Computed values

With LAK on r2SCAN geometries, we obtain for a Zn atom (bonded to 4 O; 3.37 Å from the defect) at interstitial H (charge -1; as H on metal; nearest metals Zn at 1.6 Å, Zn at 2.4 Å, Zn at 2.4 Å, Zn at 2.7 Å and Zn at 3.2 Å) in amorphous In-Zn oxide (In:Zn = 1:3) (remark: such values missed their lab check; a learned potential made the glass; usually not the lowest form at this charge; includes a lasting rearrangement of the glass) a ⁶⁷Zn C_Q of -12.3 MHz.

Calculations on a surface F atom (bonded to Hf; 0.5 Å below the adsorbate-free surface's top heavy atom) beside intact adsorbed HNMe2 on surface-fluorinated (-111)-oriented monoclinic HfO2 (fluorine areal density 18.3 nm⁻²) (coverage 0.76 × 10¹⁴ cm⁻²) with r2SCAN ΔSCF on r2SCAN+rVV10 geometries (remark: its lab check passed, but had no case like this; the surface is metastable, as it has a lower form; a bond of the surface opens) yield a binding energy Eb of the fluorine 1s level with respect to the vacuum level of the surface without adsorbates (calibrated to one measured line) of 691.15 eV.